First-principles data

When gaseous Mo(EtCp)(NO) (name: (ethylcyclopentadienyl)(nitrosyl)molybdenum) is calculated with ωB97X-D3(BJ) (remark: a ground state's spin is unsure), the stockholder (Hirshfeld) charge on Mo is 0.45 e, the EtCp ligand charge (Hirshfeld) is -0.07 e, the Hirshfeld charge on the nitrosyl ligand is -0.38 e, the Hirshfeld spin density on Mo is 2.08, the Hirshfeld spin population on the ethylcyclopentadienyl ligand is 0.24 and the Hirshfeld spin population on the nitrosyl ligand is -0.32. When a substrate-free HfO₂ film 6 cation layers thick, cut parallel to the (100) plane of the antipolar Pbca crystal (indexed on a 10.0 × 5.2 × 5.0 Å cell, with 1 × (O replaced by NH) on each face per 26 Å² cell) is calculated with r2SCAN+rVV10 (remark: not checked against measurements), the vertical distance from cation layer 1 to cation layer 2, counted from the surface and averaged over the upper and lower faces is 2.530 Å, the vertical distance from cation layer 2 to cation layer 3, counted from the surface and averaged over the upper and lower faces is 2.679 Å and the vertical distance from cation layer 3 to cation layer 4, counted from the surface and averaged over the upper and lower faces is 2.307 Å. When a Ga atom (bonded to 4 O at 1.79 to 1.89 Å) in melt-quenched amorphous InGaZnO₄ (quench rate 3 K/ps) (defect-free, quenched sample 3) is calculated with r2SCAN with semicore states (remark: such values missed their lab check; a learned potential made the glass), the ⁷¹Ga C_Q is -22.8 MHz. When w-Al₀.₆₇Sc₀.₃₃N:Ga with Ga at 8.33% of cation sites ((0001) film at -2% biaxial strain, one quasi-random Al28Sc16Ga4N48 cell, single domain) is calculated with r2SCAN+rVV10, the clamped-ion term e33^(0) is -0.69 C m⁻², the e33^int is 2.43 C m⁻² and the elastic stiffness coefficient C33, clamped-ion contribution is 393 GPa.